Simulation summary

A neutral selenium monovacancy (next to 3 Ta) in TaMoSe4 (P-6m2, no. 187) (24-atom supercell) was studied in PBE+D3(BJ) (remark: doubtful), where its electronic density of states near the Fermi level (within about 0.4 eV) equals 0.344 states/eV per atom.

Within PBEsol+D3(BJ)-ATM+SOC, a (100) surface slab of NbWO4 (thickness ≈ 10 Å, indexed as {110} in the underlying tetragonal cell, S substituted for the outermost O) is found to have an E_vac − EF of 4.8 eV.

Within DFT (r2SCAN), a NiFe(11-20) slab (R-3m, no. 166) (5.0 Å thick film) is found to have a net magnetic moment μ of 1.9 μB per atom.

A neutral Ga vacancy (site 2 of 5) in InGa5N6 (P3m1) (36-atom cell) was studied in DFT (PBE) (remark: doubtful: the moment doesn't fit the electron count, so bands are partly filled on this k-mesh), where its net spin magnetization integrated over the cell equals 2.188 μB and its largest on-site spin moment equals 0.511 μB.